At the r2SCAN molecular dynamics level, one impact of a neutral 14.3 eV Xe atom on Pt(111) without adsorbates (incident at 45° from the normal, on a line that passes 1.09 Å from Pt at the top and 1.00 Å from Pt at the top, slab at 0 K) (remark: one trajectory, not a mean) shows a peak depth of the impinging Xe relative to the slab's highest atom (negative on the vacuum side) of -1.75 Å, a closest-approach distance r$_{min}$ of the projectile to any platinum atom of 1.98 Å and a highest single-atom platinum recoil energy in the target of 5.00 eV.